We ran r²SCAN on LaMg4Rh2 (No. 136) and found that its unscreened plasma energy of free electrons is 3.81 eV, its least unscreened plasma energy over polarisations is 3.58 eV, its lowest plasmon is 11.07 eV, its plasmonic quality −ε1/ε2 at 633 nm is 0.52, its sunlight absorbed by an opaque piece is 34 % and its daylight through a 10 nm film is 26 %.
When RbCuScSe3 (No. 63) is calculated with r2SCAN+rVV10, the resistivity times mean free path along worst axis is 202 ×10⁻¹⁶ Ω m².